Simulation summary

LAK on r2SCAN geometries predicts that MgZnO2 (Pmc21) with Ta on 6.25% of the Mg sites (1.3×10²¹ cm⁻³) (ordered alloy, periodic array of neutral dopants, at the undoped r2SCAN lattice, site symmetry 1, no spin-orbit coupling) (remark: not checked against measurements; another form is close in energy, and other methods may prefer it) has an average energy of the resonant Ta d level in the conduction band (VBM = 0) of 5.04 eV, an onset of the Ta d band within the conduction band, measured from the valence band top of 4.57 eV, a Ta d-level top in the CB (relative to VBM) of 5.51 eV, a proportion of states occupied in the conduction-band Ta d level of 0.0 % and a Ta contribution to the Ta d-derived level in the conduction band of 55 %.